Simulation summary

compound; space group; system; method; V/N [Å^3/atom]
rhombohedral Cu3SbTeS3; R3m; -; DFT (r2SCAN); 21.3
MgZnS2; P3m1; +2.4% biaxial strain in the (0001) plane; DFT (r2SCAN); 21.7
tetragonal PtVTi2; P4/mmm; -; hybrid DFT (HSE06); 15.0
tetragonal NaRb5O2Te; P4/mmm; -; DFT (PBEsol); 34.7
monoclinic PbIn2GeI4Br2; Cm; -; r2SCAN+rVV10; 37.1
tetragonal CdK2SiSe4; I-4; -; r2SCAN+D3(BJ); 29.1
cubic Co3Si; Fm-3m; -; optB88-vdW; 10.8
rhombohedral GaPdCaGe; R3m; -; DFT-LDA; 19.8